DFT results

* MoP (molybdenum phosphide) (space group No. 187), substrate-free layer, 0.84 nm thick, parallel to the (101̄0) plane, 6 atomic layers, unlike faces with the top one P-terminated, with 9.7 F atoms/nm² adsorbed in an ordered layer on the top face: PBEsol on rescaled r²SCAN geometries (remark: not checked against measurements) surface binding energy per adsorbed F atom with respect to ½ F₂ (negative if favourable, not ZPE-corrected) -3.30 eV
* TiSi₂ (titanium disilicide) (space group No. 70), substrate-free layer, 0.64 nm thick, parallel to the (001) plane, with a the shortest axis and c the longest, 3 atomic layers, with 5.1 F atoms/nm² adsorbed in an ordered layer on the top face: DFT-r2SCAN (remark: not checked against measurements; magnetic here, unlike the bulk, perhaps spuriously) surface binding energy per adsorbed F atom with respect to ½ F₂ (negative if favourable, not ZPE-corrected) -4.60 eV
* Rh (rhodium) (space group No. 225), substrate-free layer, 1.76 nm thick, parallel to the (111) plane, 8 atomic layers, with 8 F atoms/nm² adsorbed in an ordered layer on the top face: PBEsol on rescaled r²SCAN geometries (remark: not checked against measurements; for the clean film: the relaxation wasn't fully converged) surface binding energy per adsorbed F atom with respect to ½ F₂ (negative if favourable, not ZPE-corrected) -2.46 eV
* Mo (molybdenum) (space group No. 229), substrate-free layer, 0.67 nm thick, parallel to the (110) plane, 3 atomic layers, with 7.1 F atoms/nm² adsorbed in an ordered layer on the top face: DFT-r2SCAN (remark: not checked against measurements) surface binding energy per adsorbed F atom with respect to ½ F₂ (negative if favourable, not ZPE-corrected) -4.33 eV
* NiSi (space group Pnma), free-standing 0.84 nm thick (001) film, 12 atomic layers, both faces Si-terminated and cut 0.59 Å above the next Ni layer, with 5.9 F atoms/nm² adsorbed in an ordered layer on the top face: PBEsol on rescaled r²SCAN geometries (remark: not checked against measurements) surface binding energy per adsorbed F atom with respect to ½ F₂ (negative if favourable, not ZPE-corrected) -4.43 eV
* MoSi₂ (molybdenum disilicide) (space group No. 139), substrate-free layer, 1.81 nm thick, parallel to the (110) plane, 8 atomic layers, with 5.6 F atoms/nm² adsorbed in an ordered layer on the top face: RPBE on rescaled r²SCAN geometries (remark: not checked against measurements) surface binding energy per adsorbed F atom with respect to ½ F₂ (negative if favourable, not ZPE-corrected) -3.44 eV
* Cu (copper) (space group No. 225), substrate-free layer, 1.07 nm thick, parallel to the (100) plane, 6 atomic layers, with 7.8 F atoms/nm² adsorbed in an ordered layer on the top face: PBEsol on rescaled r²SCAN geometries (remark: not checked against measurements) surface binding energy per adsorbed F atom with respect to ½ F₂ (negative if favourable, not ZPE-corrected) -2.94 eV
* NbAs (niobium arsenide) (space group No. 109), substrate-free layer, 1.77 nm thick, parallel to the (001) plane, 12 atomic layers, unlike faces with the top one Nb-terminated, with 8.3 F atoms/nm² adsorbed in an ordered layer on the top face: PBEsol on rescaled r²SCAN geometries (remark: not checked against measurements) surface binding energy per adsorbed F atom with respect to ½ F₂ (negative if favourable, not ZPE-corrected) -4.55 eV